Computed values

Crystal	Space group	Method	V/N [Å^3/atom]
Sc2InN3	P-3m1, trigonal	MACE-MPA-0 (machine-learned potential)	12.0